1. single-layer TiOI2 with the NbOI2-type structure, structural relaxation initialized in a polar state: r²SCAN (remark: the same calculation in r2SCAN+rVV10 missed its lab check) metal off-centering along the M–O chain direction 0.221 Å